Task: estimate the r2SCAN result for orthorhombic HfSn2SiO8 in No. 59.
Answer: formation energy -2.56 eV/atom

Task: estimate the MACE-MPA-0 (machine-learned potential) result for cubic TaRuFeAl in No. 216.
Answer: formation energy -0.53 eV/atom

Q: What does r²SCAN+D3(BJ) give for trigonal ZrNb2ReS8 in No. 156?
A: The formation energy is -1.13 eV/atom.

Q: What does r²SCAN+SOC give for VMo3B4 in Cmc21 (Cmc21 order with 50% unlike pairs) (remark: doubtful: it includes the strain energy of another functional's geometry)?
A: The formation energy is -0.60 eV/atom.

Task: estimate the SCAN+rVV10 result for cubic NbCu7 in No. 225.
Answer: formation energy 0.23 eV/atom

Q: What does AM05 give for hexagonal RbCoO2 in No. 194?
A: The formation energy is -1.14 eV/atom.

Q: What does HSE06 give for Pd6Mn5Fe in C2/m (remark: not the ground state)?
A: The formation energy is -0.51 eV/atom.

Task: estimate the PET-MAD-S 1.6 (machine-learned potential) result for rhombohedral Ti3Te4 in No. 166 (remark: doubtful: it includes the strain energy of another functional's geometry).
Answer: formation energy -0.55 eV/atom

Q: What does LDA give for tetragonal VCrIr6 in No. 123?
A: The formation energy is -0.33 eV/atom.

Task: estimate the LDA result for Hf2W7 in P-3m1 (remark: doubtful: it includes the strain energy of another functional's geometry).
Answer: formation energy 0.00 eV/atom

Q: What does r2SCAN give for orthorhombic CZGS in No. 40?
A: The formation energy is -0.47 eV/atom.

Q: What does PBEsol give for trigonal Al3PAs2 in No. 164?
A: The formation energy is -0.28 eV/atom.